- AgPd₁₂Mg₃ (P4/mmm): r2SCAN reflectance at 450 nm 62 %, reflectance at 550 nm 59 %, reflectance at 633 nm 63 %, reflectance at 650 nm 64 %
- La2PdAl3 (R-3m): r2SCAN reflectance at 450 nm 61 %, reflectance at 550 nm 61 %, reflectance at 633 nm 62 %, reflectance at 650 nm 62 %